{"formula": "K2CuAs", "sg": "No. 63", "xc": "r2SCAN meta-GGA", "r2SCAN gap without the coupling [eV]": 1.36}
{"formula": "Rb3Bi(AsO4)2", "sg": "No. 164", "xc": "r2SCAN meta-GGA", "r2SCAN gap without the coupling [eV]": 3.18}
{"formula": "NaTlInCl3", "sg": "P21/m", "xc": "r2SCAN meta-GGA", "r2SCAN gap without the coupling [eV]": 1.05}
{"formula": "RbK5O2Cl2", "sg": "Amm2", "xc": "r2SCAN meta-GGA", "r2SCAN gap without the coupling [eV]": 1.50}